First-principles data

At the r²SCAN level, Ti2IrZn5 [Pbam] shows a quadrupole coupling size (Ir) of 272 MHz and a highest NQR line (Ir) of 151 MHz. According to r²SCAN, ZrPd₉Au₂ [P4/mmm] has a quadrupole coupling size (Au) of 19.7 MHz and a highest NQR line (Au) of 9.85 MHz. According to r²SCAN, NiIr2Sn4 [R-3m] has a quadrupole coupling size (Ir) of 392 MHz and a highest NQR line (Ir) of 196 MHz. At the r²SCAN level, BaIrAgGe [P4/nmm] shows a quadrupole coupling size (Ir) of 342 MHz and a highest NQR line (Ir) of 171 MHz.